Simulation summary

When CaCd2Zn2Te5 in R3m, No. 160 is calculated with PET-OMat-S (machine-learned potential), the lowest optical-branch frequency at the BZ center (negative for an imaginary mode) is 11.69 cm⁻¹.
When CaAgZnSi2 in I-4m2, No. 119 is calculated with PBEsol+SOC, the density of electronic states g(E) within roughly 0.2 eV on either side of the Fermi level is 0.206 states/eV per atom.